Simulation summary

compound & case & theory & remark & relaxation volume for q = +1, E$_F$ at the VBM [Å3] & defect relaxation volume in charge state +1 at E$_F$ = E$_{CBM}$ [Å3] \\
\hline
zircon-type HfSiO$_4$ & F-Al pair (F$_\text{O}$–Al$_\text{Si}$), minimum-energy configuration at every charge state & DD-r²SCAN & not checked against measurements & 5.0 & 8.9 \\